{"formula": "β-cristobalite silica", "sg": "I-42d, no. 122", "case": "+1% biaxial strain in the (001) plane", "xc": "SevenNet-0+D3(BJ) (machine-learned potential)", "energy relative to the unstrained cell [meV/atom]": 0.309, "mean in-plane stress, positive in tension [GPa]": 0.344}
{"formula": "Co8IrTa2Ti", "sg": "Cm, no. 8", "case": "+2% biaxial strain in the (001) plane", "xc": "PET-OMat-S (machine-learned potential)", "volume [Å³/atom]": 12.6}